DFT results

reaction Ni(tmeda)Cl2* → NiCl2* + tmeda* on Ni/Si-terminated NiSi(111) precovered with 3.9 I per nm², 1.54 nm² cell, tmeda: tetramethylethylenediamine; r²SCAN+rVV10//rev-vdW-DF2 (remark: the same calculation in rev-vdW-DF2 missed its lab check on clean surfaces' barriers; the path may rise further; any barrier to entering the layer is left out; only an estimate, as no saddle converged; may be bound too weakly, as this method favours another spin); TS energy vs. gas-phase reactant -1.00 eV
reaction MoH2(EtCp)2* → MoH2(cyclo[C(CH2CH2)CHCHCHCH])(EtCp)* + H* on Mo(110) precovered with 9.1 NH per nm², 1.75 nm² cell; optB88-vdW//rev-vdW-DF2 (remark: the same calculation in rev-vdW-DF2 missed its lab check on clean surfaces' barriers; the layer has a lower arrangement that the search missed; the program warned about an electronic state; the layer rearranges into a higher form than its reference, and a lower one may exist); TS energy vs. gas-phase reactant -1.01 eV; change in apparent activation energy relative to the clean surface, both measured from the gas phase 2.79 eV
HCOOH* → COOH* + H* on Ir(211) precovered with 12.8 F/nm², 1.09 nm² cell; r²SCAN+rVV10//rev-vdW-DF2 (remark: the same calculation in rev-vdW-DF2 missed its lab check on clean surfaces' barriers; the layer rearranges into a higher form than its reference, and a lower one may exist; any barrier to entering the layer is left out); TS energy vs. gas-phase reactant -0.19 eV
the reaction SiH3Cl* → SiH2Cl* + H* on Si-terminated tetragonal MoSi2(112) precovered with 8.1 Cl per nm², 1.24 nm² cell; rev-vdW-DF2 (remark: this method missed its lab check on clean surfaces' barriers; the layer has a lower arrangement that the search missed; the surface itself rearranges; the layer rearranges into a higher form than its reference, and a lower one may exist; may include a further rebuilding of the surface); TS energy vs. gas-phase reactant 1.42 eV; change in apparent activation energy relative to the clean surface, both measured from the gas phase 1.43 eV
SiHCl3* → SiCl3* + H* on I-precovered, Si-terminated NbSi2(10-12) (5.2 I/nm²), 1.53 nm² cell; rev-vdW-DF2 (remark: this method missed its lab check on clean surfaces' barriers); TS energy vs. gas-phase reactant 0.37 eV
the reaction AlH3(N(CH3)3)* → AlH3* + N(CH3)3* on Al/Rh-terminated RhAl(110) precovered with 15.8 Al per nm², 1.01 nm² cell; r²SCAN+rVV10//rev-vdW-DF2 (remark: the same calculation in rev-vdW-DF2 missed its lab check on clean surfaces' barriers; the barrier may be too high, as the path starts above the reactants' lowest state; the surface itself rearranges); TS energy vs. gas-phase reactant -0.35 eV; change in apparent activation energy relative to the clean surface, both measured from the gas phase 2.28 eV
reaction chd* → cyclo[CH2CHCHCHCHCH]* + H* on Ru(0001) precovered with 1.3 PhEt per nm², 1.59 nm² cell, PhEt: ethylbenzene, chd: 1,3-cyclohexadiene; r²SCAN+rVV10//rev-vdW-DF2 (remark: the same calculation in rev-vdW-DF2 missed its lab check on clean surfaces' barriers; any barrier to entering the layer is left out; the top lies below the separated reactants or products); TS energy vs. gas-phase reactant -2.39 eV
NiCl2* → NiCl* + Cl* on I-precovered, Si-terminated NiSi2(111) (6.1 I/nm²), 1.15 nm² cell; RPBE//rev-vdW-DF2 (remark: any barrier to entering the layer is left out; further bonds break past the saddle); TS energy vs. gas-phase reactant -1.32 eV
reaction Co(iPr-amd)2* → Co(iPr-amd)* + iPr-amd* on Si-terminated CoSi2(111) precovered with 6.1 Co per nm², 1.49 nm² cell, iPr-amd: N,N'-diisopropylacetamidinate; RPBE//rev-vdW-DF2 (remark: DFT didn't follow the whole path; may be bound too weakly, as this method favours another spin); TS energy vs. gas-phase reactant 0.42 eV
reaction N2H4* → 2 NH2* on Rh(111) precovered with 1.3 hfac per nm², 1.57 nm² cell, hfac: hexafluoroacetylacetonate; RPBE//rev-vdW-DF2 (remark: any barrier to entering the layer is left out); TS energy vs. gas-phase reactant -0.50 eV
the reaction WO2Cl2* → WOCl2* + O* on Si-terminated tetragonal WSi2(112) precovered with 4.8 CH3 per nm², 1.24 nm² cell; rev-vdW-DF2 (remark: this method missed its lab check on clean surfaces' barriers; the saddle has no imaginary mode on a rigid slab; the surface itself rearranges; the layer rearranges into a higher form than its reference, and a lower one may exist); TS energy vs. gas-phase reactant -0.94 eV; change in apparent activation energy relative to the clean surface, both measured from the gas phase 0.91 eV
the reaction Sc(acac)3* → Sc(acac)2* + acac* on Al/Sc-terminated Al3Sc(111) precovered with 10.3 Sc per nm², 2.03 nm² cell, acac: acetylacetonate; rev-vdW-DF2 (remark: this method missed its lab check on clean surfaces' barriers; the saddle has no imaginary mode on a rigid slab); TS energy vs. gas-phase reactant -11.19 eV
Si3H8* → SiH3SiHSiH3* + H* on F-precovered, Si-terminated Mo3Si(110) (14.8 F/nm²), 1.35 nm² cell; r²SCAN+rVV10//rev-vdW-DF2 (remark: the same calculation in rev-vdW-DF2 missed its lab check on clean surfaces' barriers; the surface itself rearranges; counts from the reactant's rearranged layer; may include a further rebuilding of the surface); TS energy vs. gas-phase reactant 0.48 eV
reaction Al(Me-amd)I2* → AlI2* + Me-amd* on Al-terminated NiAl(100), Me-amd: N,N'-dimethylacetamidinate; rev-vdW-DF2 (remark: this method missed its lab check; the surface itself rearranges; only an estimate, as no saddle converged; further bonds break past the saddle); TS energy vs. gas-phase reactant -2.64 eV
reaction Ru(acac)2(CO)2* → Ru(acac)2(CO)* + CO* on Al/Ru-terminated RuAl(110), acac: acetylacetonate; RPBE//rev-vdW-DF2; TS energy vs. gas-phase reactant 0.31 eV
reaction Cu(iPr-amd)* → Cu* + iPr-amd* on Al-terminated θ-CuAl2(001) precovered with 5.5 C2H5 per nm², 1.83 nm² cell, iPr-amd: N,N'-diisopropylacetamidinate; optB88-vdW//rev-vdW-DF2 (remark: the same calculation in rev-vdW-DF2 missed its lab check on clean surfaces' barriers; the surface itself rearranges; the layer rearranges into a higher form than its reference, and a lower one may exist); TS energy vs. gas-phase reactant -1.38 eV; change in apparent activation energy relative to the clean surface, both measured from the gas phase 2.48 eV